Computed values

formula, symmetry, case, method, remark, result
MgAl2O4 spinel, Fd-3m, "interstitial Si, in the growth that favours it most, with chemical potentials relative to the elements of 0 eV for Si", r2SCAN with HSE06 band edges, a lower state may be missing; not checked against measurements, formation energy with Fermi level at valence band top (charge +2) -1.08 eV; formation energy with Fermi level at valence band top (charge +1) 4.49 eV; formation energy with Fermi level at valence band top (charge 0) 9.53 eV; formation energy with Fermi level at valence band top (charge -1) 15.66 eV; formation energy with Fermi level at valence band top (charge -2) 21.98 eV
rutile MgF2, P42/mnm, "Au on Mg's site, with the pure elements as reservoirs", HSE06, not checked against measurements, formation energy with Fermi level at valence band top (charge -3) 31.74 eV
As₂Se₃, C2/m, "point defect Cd_As, 4i Wyckoff site, 6 Se neighbours, mean distance 2.68 Å, most favourable growth conditions, Δμ_Cd = -1.45 eV and Δμ_As = -0.31 eV relative to the elemental phases", r2SCAN+rVV10 with HSE06 band edges + a hydrogenic model with r2SCAN's band mass, not checked against measurements, formation energy with Fermi level at valence band top (charge 0) 0.73 eV
cubic SrTiO3, Pm-3m, "Pd on Sr's site, in the growth that favours it most, with chemical potentials relative to the elements of 0 eV for Pd and -6.07 eV for Sr", r2SCAN with HSE06 band edges, not checked against measurements, formation energy with Fermi level at valence band top (charge +2) -1.09 eV; formation energy with Fermi level at valence band top (charge +1) -0.01 eV; formation energy with Fermi level at valence band top (charge 0) 1.51 eV; formation energy with Fermi level at valence band top (charge -1) 4.00 eV; formation energy with Fermi level at valence band top (charge -2) 6.72 eV; formation energy with Fermi level in mid gap 1.51 eV
Dy₂O₃, Ia-3, "point defect Tiᵢ, μi = μi(pure element) for every species", HSE06, a lower state may be missing; not converged with the cell's size; a hybrid suits this metal reservoir poorly; the guest's 4f shell is frozen; not checked against measurements, formation energy with Fermi level at valence band top (charge -1) 9.16 eV
orthorhombic Bi₂O₉SrTa₂, Cmc2₁, "point defect Er_Ta, μ_Er − μ_Er(elemental) = 0 eV, μ_Ta − μ_Ta(elemental) = 0 eV", r2SCAN with HSE06 band edges, the guest's 4f shell is frozen; not checked against measurements, formation energy with Fermi level at valence band top (charge 0) 3.74 eV; formation energy with Fermi level at valence band top (charge -1) 4.93 eV; formation energy with Fermi level at valence band top (charge -2) 5.82 eV; formation energy with Fermi level in mid gap 2.05 eV
α-Si3N4, P31c, "interstitial Mn, with the pure elements as reservoirs", HSE06, a lower state may be missing; a hybrid suits this metal reservoir poorly; not checked against measurements, formation energy with Fermi level at valence band top (charge -3) 19.55 eV
HfO₂, Pca2₁, "point defect Feᵢ, dopant-favourable growth limit, μ_Fe − μ_Fe(elemental) = 0 eV", r2SCAN with HSE06 band edges, a lower state may be missing; the defect may not keep this charge in a larger cell; an unsure finite-size correction; not checked against measurements, formation energy with Fermi level at valence band top (charge +6) -6.18 eV
ordered InAs₀.₂₅P₀.₇₅, P-43m, "point defect Agᵢ, ordered alloy, under the most favorable growth conditions for the defect, Δμ_Ag = 0 eV relative to the elemental phase", r2SCAN+rVV10 with HSE06 band edges + a hydrogenic model with r2SCAN's band mass, a lower state may be missing; not checked against measurements, formation energy with Fermi level at valence band top (charge 0) 1.74 eV
ordered Mg₀.₁₂₅Zn₀.₈₇₅Se, F-43m, "point defect Na_Mg, ordered phase of the alloy, optimal growth conditions for incorporation, chemical potentials of -1.96 eV (Na) and -2.9 eV (Mg) relative to their elemental references", r2SCAN with HSE06 band edges, not checked against measurements, formation energy with Fermi level at valence band top (charge +1) 1.86 eV; formation energy with Fermi level at valence band top (charge 0) 1.38 eV; formation energy with Fermi level at valence band top (charge -1) 1.92 eV; formation energy with Fermi level in mid gap 0.68 eV
ordered Hf₀.₅Zr₀.₅O₂, Cmmm, "point defect Cu_Hf, dopant-favourable growth limit, (Δμ_Cu, Δμ_Hf) = (-0.47, -9.21) eV with respect to the elements", r2SCAN with HSE06 band edges, the host itself is unstable; the chemical potentials are unsure; not checked against measurements, formation energy with Fermi level at valence band top (charge -1) 4.17 eV; formation energy with Fermi level at valence band top (charge -2) 6.00 eV; formation energy with Fermi level at valence band top (charge -3) 9.49 eV; formation energy with Fermi level in mid gap 0.71 eV
ordered ZnSe₀.₂₅S₀.₇₅, P-43m, "point defect Mg_Zn, ordered phase of the alloy, optimal growth conditions for incorporation, chemical potentials of -1.39 eV (Mg) and 0 eV (Zn) relative to their elemental references", r2SCAN with HSE06 band edges, not checked against measurements, formation energy with Fermi level at valence band top (charge 0) 0.19 eV; formation energy with Fermi level in mid gap 0.19 eV
orthorhombic N₅Ta₃, -, "point defect Pd_Ta, at the 4c site, 6-fold coordinated by nitrogen (mean distance 2.08 Å), palladium and tantalum chemical potentials of -0.16 and -1.68 eV with the elements taken as zero", r2SCAN with HSE06 band edges, a lower state may be missing; an unsure finite-size correction; not checked against measurements, formation energy with Fermi level at valence band top (charge -5) 14.74 eV
CdI2-type HfS₂, -, "point defect Ag_Hf, dopant-favourable growth limit, (Δμ_Ag, Δμ_Hf) = (-0.09, -5.1) eV with respect to the elements", r2SCAN+rVV10 with HSE06 band edges, a lower state may be missing; not checked against measurements, formation energy with Fermi level at valence band top (charge -2) 3.69 eV; formation energy with Fermi level at valence band top (charge -3) 5.07 eV
hexagonal La₂O₃, -, "point defect Au_La, μi = μi(pure element) for every species", HSE06, a hybrid suits this metal reservoir poorly; not checked against measurements, formation energy with Fermi level at valence band top (charge -2) 13.69 eV; formation energy with Fermi level at valence band top (charge -4) 21.45 eV
ordered In₀.₂₅Al₀.₇₅P, P-43m, "point defect Li_Al, ordered phase of the alloy, optimal growth conditions for incorporation, chemical potentials of -1.19 eV (Li) and -1.38 eV (Al) relative to their elemental references", r2SCAN with HSE06 band edges, not checked against measurements, formation energy with Fermi level at valence band top (charge +3) 2.27 eV; formation energy with Fermi level at valence band top (charge +2) 2.33 eV; formation energy with Fermi level at valence band top (charge +1) 2.76 eV; formation energy with Fermi level at valence band top (charge 0) 2.60 eV; formation energy with Fermi level at valence band top (charge -2) 4.14 eV; formation energy with Fermi level in mid gap 1.74 eV